{"compound": "SiO2", "space_group": "P6222", "system": "-0.8% biaxial strain in the (11-20) plane", "method": "revPBE", "calculated E_gap [eV]": 5.81, "experiment": "unstrained SiO2 (phase not stated): band gap 9.0 eV (indirect)"}